DFT results

crystal & system & method & mean distance from Si to 4 P neighbours (for the defect's Si, 64-site cell, one k-point) [Å] \\
\hline
GaP & Si-for-Ga substitution, Td configuration in charge state +1 & RPBE at r²SCAN's lattice & 2.282 \\